Simulation summary

trigonal Ga3LaN4 (P3121), NM calculation by r²SCAN → mean atomic volume 13.0 Å^3/atom
MnAl2Sn (Pmmn) by r²SCAN → formation energy per atom -0.13 eV per atom